Simulation summary

[PBEsol+D3(BJ)] In3Se4 [No. 166]: electronic density of states near the Fermi level (within about 0.4 eV) = 0.205 states/eV per atom
[r²SCAN-L] AuZn4Ga [No. 123], Si atom occupying a Ga lattice site, sublattice concentration 1/4: electronic density of states near the Fermi level (within about 0.4 eV) = 0.254 states/eV per atom
[DFT-LDA] Re4Al11 [No. 2]: electronic density of states near the Fermi level (within about 0.4 eV) = 0.219 states/eV per atom
[HSE06+D3(BJ)] TaSn2S4Se2 [No. 1]: electronic density of states near the Fermi level (within about 0.4 eV) = 0.150 states/eV per atom
[hybrid DFT (HSE06)] alpha-MoB2 [P6/mmm], Lu substituting for Mo, 5.56% Lu: electronic density of states near the Fermi level (within about 0.4 eV) = 0.378 states/eV per atom
[SOGGA11] La2Pd4Ga3Al [No. 21]: electronic density of states near the Fermi level (within about 0.4 eV) = 0.670 states/eV per atom
[DFT (r2SCAN)] MgScIr4Ga2 [P4/mmm], neutral Mg vacancy, 32-atom cell: electronic density of states near the Fermi level (within about 0.4 eV) = 0.297 states/eV per atom
[r²SCAN+rVV10] Fe4RhPt [No. 216], neutral Fe antisite on the Pt site, supercell of 24 atoms: electronic density of states near the Fermi level (within about 0.4 eV) = 0.607 states/eV per atom, near-E_F spin polarization = -55.58 %, net spin magnetic moment per cell = 52.31 μB, maximum spin magnetic moment on a single atom = 3.306 μB
[optB88-vdW] La2CoGe2 [No. 12], Y atom occupying a La lattice site (11-fold site), sublattice concentration 1/12: electronic density of states near the Fermi level (within about 0.4 eV) = 0.828 states/eV per atom
[r²SCAN+SOC] Y4AlSe2 [No. 11], neutral vacant Y site (next to 2 Al and 2 Se), supercell of 28 atoms: electronic density of states near the Fermi level (within about 0.4 eV) = 0.657 states/eV per atom
[TM] HfZr2C2N [No. 156], neutral O in an interstitial position, supercell of 24 atoms: electronic density of states near the Fermi level (within about 0.4 eV) = 0.158 states/eV per atom
[DFT (r2SCAN)] TiCo2P2 [No. 164]: electronic density of states near the Fermi level (within about 0.4 eV) = 0.683 states/eV per atom